Computed values

- 2H-aluminum nitride, magnesium-on-aluminum substitution complexed with a germanium-on-aluminum substitution (Mg_Al–Ge_Al), charge +1, spin 1/2, about Cs symmetry, nucleus: Al with 4 N at 1.87 to 1.91 Å, 1.91 Å from the atom with the most spin: DD-PBE0 on HSE06 geometries (remark: the isotropic part lacks core polarization) isotropic hyperfine parameter a for ²⁷Al -26.7 MHz, ²⁷Al anisotropic hyperfine constant b (A∥ = a + 2b) 1.16 MHz
- alpha-aluminum oxide, carbon-on-oxygen substitution complexed with a carbon-on-oxygen substitution (C_O–C_O), charge 0, spin 1, about C1 symmetry, nucleus: Al with 3 O at 1.77 to 1.83 Å and 2 C at 1.94 to 1.98 Å, 1.94 Å from the atom with the most spin: r2SCAN on HSE06 geometries (remark: the isotropic part lacks core polarization) isotropic hyperfine parameter a for ²⁷Al 2.71 MHz, ²⁷Al anisotropic hyperfine constant b (A∥ = a + 2b) 6.91 MHz